First-principles data

formula & symmetry & case & method & energy relative to the unstrained cell [meV/atom] & mean in-plane stress, positive in tension [GPa] \\
\hline
ε-InSe & P-6m2 & -1.6% biaxial strain in the (0001) plane & PBE+D3(BJ) & 3.642 & -1.269 \\
TiO$_2$ (titanium(IV) oxide) & P3$_1$21 & biaxial ε$_∥$ = -1%, (0001) plane & GGA-PBEsol & 0.946 & -0.665 \\